1. diffusion of the interstitial C along the coincidence interface of NiAl(110) with Ta-terminated WC-type TaN(0001), matched at 13:20 surface cells, rotated by 16.1°, TaN strained by 1.5% and -0.6%: RPBE (remark: the same calculation in r2SCAN missed its lab check; an idealized interface) segregation energy from the same defect in bulk NiAl (negative if bound) -2.80 eV
2. diffusion of the interstitial H along the Σ7 (321)[-111] symmetric tilt grain boundary in CsCl-type NiAl: PBEsol (remark: not checked against measurements) segregation energy from the same defect in bulk NiAl (negative if bound) -0.51 eV